Ti4CN3 [P2/c], (010) surface, ending in Ti2N2 over Ti2CN
functional: r²SCAN
E_vac − EF: 2.93 eV

NbPdSi(100) [Pnma, orthorhombic], Nb termination above Pd
functional: r²SCAN
E_vac − EF: 3.46 eV

NiCoAsO6(0001) [P-31c, trigonal], 3 O termination above CoAs
functional: r²SCAN
E_vac − EF: 8.37 eV

BaSrAs6(110) [Cm, monoclinic], half a plane of As termination above Ba
functional: r²SCAN+rVV10
E_vac − EF: 2.98 eV

La2NiCuGe4(001) [Amm2, orthorhombic], half a plane of Ge termination above La
functional: r²SCAN
E_vac − EF: 4.20 eV

YRhPtSi2(001) [P4/nmm, tetragonal], Si termination above 2 Rh
functional: r²SCAN
E_vac − EF: 4.91 eV

CaIrIn2Ga2(100) [Pmma, orthorhombic], half a plane of In termination above Ga
functional: r²SCAN
E_vac − EF: 4.11 eV

NaPt3B(10-10) [P6/mmm, hexagonal], B termination above 4 Pt
functional: r²SCAN
E_vac − EF: 5.48 eV

SrIrPdGaSn(101) [P4/nmm, tetragonal], PdGa termination above Ir
functional: r²SCAN
E_vac − EF: 4.58 eV

Zr2Pt2GaBi(001) [I-42d, tetragonal], half a plane of Pt termination above Zr2GaBi
functional: r²SCAN
E_vac − EF: 3.87 eV

Y3C(011) [Immm, orthorhombic], Y termination above Y and C
functional: r²SCAN+rVV10
E_vac − EF: 3.01 eV

Ho2CoIn8(101) [P4/mmm, tetragonal], In termination above In and Ho
functional: r²SCAN
E_vac − EF: 4.08 eV

CaMg4Ag [Pmma], (100) surface, ending in half a plane of Mg over CaMgAg
functional: r²SCAN
E_vac − EF: 3.42 eV

Ba3Nb16O23(100) [Cmmm, orthorhombic], Ba3Nb2O7 termination above Nb7O8
functional: r²SCAN
E_vac − EF: 2.02 eV

W6Fe6C(100) [Fd-3m, cubic], 2 Fe termination above W
functional: r²SCAN
E_vac − EF: 4.38 eV

ScRu3C [Pm-3m], (111) surface, ending in half a plane of C over ScRu3
functional: r²SCAN
E_vac − EF: 4.84 eV

LaNi3Al9(01-12) [R32, rhombohedral], half a plane of LaAl termination above Al, Al and 2 Ni
functional: r²SCAN
E_vac − EF: 3.78 eV

HoRu2SiC(100) [Cmcm, orthorhombic], HoRu2SiC termination above HoRu2SiC
functional: r²SCAN
E_vac − EF: 4.11 eV

CaCu5(10-11) [P6/mmm, hexagonal], half a plane of Cu termination above Cu and Cu
functional: r²SCAN
E_vac − EF: 4.20 eV

LiBa2N [P42/nmc], (001) surface, ending in Li over Ba
functional: r²SCAN+rVV10
E_vac − EF: 3.29 eV

ZrNiGe(001) [Pnma, orthorhombic], Ni termination above Ge
functional: r²SCAN
E_vac − EF: 4.40 eV

Sc6Ga2O(111) [Fm-3m, cubic], O termination above Sc3Ga
functional: r²SCAN
E_vac − EF: 3.83 eV

Hf4CuSi4(001) [C2/m, monoclinic], half a plane of Cu termination above HfSi
functional: r²SCAN
E_vac − EF: 4.14 eV

Nb4RhPt3(112) [C2/m, monoclinic], Nb4RhPt3 termination above Nb4RhPt3
functional: r²SCAN
E_vac − EF: 4.72 eV